Crystal & Symmetry & System & Functional & Remark & Result \\
\hline
Mn5Al2 & R-3m & - & SevenNet-0 (machine-learned potential) & - & C44 47.48 GPa; Poisson's ratio νH in the Hill approximation 0.307; vL (polycrystal) 5.426 km s⁻¹; polycrystalline shear wave velocity 2.862 km s⁻¹; elastic Debye temperature θD 417.6 K \\
Ba2Bi2O2S3 & C2/m, #12 & -0.75% isotropic strain within the (100) plane & HSE & - & theoretical smallest direct gap 2.373 eV \\
TiNbAl6 & Cmmm, #65 & - & r²SCAN & - & theoretical electronic band gap 0.00 eV \\
CdHg2Zn3Se6 & P3m1 & - & r²SCAN & without LO-TO splitting & ω_max(Γ) 233 cm-1 \\
Zr3MnO & Pm-3m, #221 & - & HISS & - & theoretical electronic band gap 0.00 eV \\
MnV4W & F-43m, #216 & - & MACE-MPA-0 (machine-learned potential) & - & cell volume per atom 14.1 Å³ per atom \\
Rb3KI8 & Cm, #8 & - & HSE & - & theoretical electronic band gap 1.65 eV \\
Zr3Au2Cd & P4/mmm & - & PET-OMat-S (machine-learned potential) & - & bulk elastic modulus 105 GPa \\